DFT results

vdW-DF-C09 predicts that ordered TlGaS1.5Se0.5 [Cm] has a CBM effective mass of 0.63 m_0.

PBEsol gives Rb3AlGa2O6 [C2/m] a CBM effective mass of 0.31 m_0.

PBEsol predicts that Cu2ZnSiSSe3 [Cm] has a CBM effective mass of 0.10 m_0.

SCAN+rVV10 predicts that Hg3PClI2 [Pm] has a CBM effective mass of 0.15 m_0.

TASK gives Cs2NaRhCl6 [Fm-3m] a CBM effective mass of 1.16 m_0.

TM predicts that CsRbAgCl7 [I-4m2] has a CBM effective mass of 0.43 m_0.

PBEsol predicts that half-Heusler NbIrSn has a CBM effective mass of 0.22 m_0.

PBEsol gives Mg4HfGeO8 [F-43m] a CBM effective mass of 0.34 m_0.

HSE06 predicts that Ba4Te3O [Pm-3m] has a CBM effective mass of 0.38 m_0.

mBJ predicts that KRhSe2 [R-3m] has a CBM effective mass of 0.45 m_0.

r2SCAN predicts that CaFe2S4 [I4/m] has a CBM effective mass of 1.83 m_0.

PBEsol+D3(BJ) gives ordered Mg0.25Hg0.125Zn0.625Se [P3m1] a CBM effective mass of 0.10 m_0.

HSE06 gives Cs3Ag2Cl2Br3 [I4/mmm] a CBM effective mass of 0.39 m_0.

PBEsol+SOC gives CsTlO2 [R-3m] a CBM effective mass of 0.28 m_0.

r2SCAN+D4 predicts that BaCdS2O8 [R-3] has a CBM effective mass of 0.60 m_0.

r2SCAN predicts that Fr4ZnAs2 [R-3m] has a CBM effective mass of 0.22 m_0.